crystal; space group; system; functional; calculated band gap [eV]; experimental value
Ga2Si2O7; C2/m; -; HSE; 5.7; -
NbWMo2; Fm-3m; -; HSE; 0.0; -
gold; Fm-3m; ε_[110] = -1.2%, uniaxial; HSEsol; 0.0; unstrained Au (Fm-3m): band gap = 0 eV (a metal, no gap)
Ca3GeO5; P-43m; (001) plane strained biaxially by -1.5%, remaining dimensions unchanged; HSEsol; 4.0; -